DFT results

| Compound | System | Functional | Remark | Result |
|---|---|---|---|---|
| aminated monoclinic HfO2(001), with 3.8 bridging NH2 and 3.8 bridging OH per nm² | reaction N-H* + MoCl5 → N-MoCl4* + HCl, 1.06 nm² cell, gas at 10 Pa | transition-state theory on optB88-vdW//r2SCAN+rVV10 | r2SCAN+rVV10 missed its lab check on sticking probabilities; other bonds change too; the adsorbed molecule has a nearly broken bond; the slab has a lower form; with estimated vibrations | log10 of the rate constant of the reaction from the adsorbed state in s⁻¹ (250 °C) 4.4 |
| bare (100) face of TiN | reaction Ru(tmm)(CO)3 → Ru(tmm)(CO)2* + CO* (Ru(tmm)(CO)3 = tricarbonyl(trimethylenemethane)ruthenium) at a full inhibitor layer of 1,2-ethanedithiol (bound by ethanedithiol → C2H5S2* + ½ H2; 3.4 per nm²), less one molecule per cell,, A = 1.78 nm² per cell | rev-vdW-DF2//r2SCAN+rVV10 | not checked against measurements; from a constrained structure, not a true saddle; its electronic state is in doubt; the reference layer relaxed to a lower form; the top may be a constrained point on the way into the layer | transition-state energy (relative to the separated reactants) 0.56 eV; activation barrier (from the adsorbed state) 1.28 eV; shift of the transition-state energy by the inhibitor (inhibited less uninhibited surface, each at its best site) 0.86 eV |